- MgCd2Zn2O5 [Cm, no. 8], substitutional Hg on the Zn site (site 2 of 2), 1-in-6 replacement: r²SCAN lattice constant a 11.20 Å, lattice constant b 3.372 Å, lattice constant c 8.355 Å, mean distance from the doped site to its 4 nearest neighbours 2.253 Å, change in volume per atom 2.661 %
- Ti2NiAs [P2_1/m, no. 11]: r²SCAN lattice constant a 4.994 Å, lattice constant b 3.565 Å, lattice constant c 7.087 Å, density 6.418 g/cm³, mean distance to the nearest neighbour 2.447 Å, β of the conventional cell 109.8 °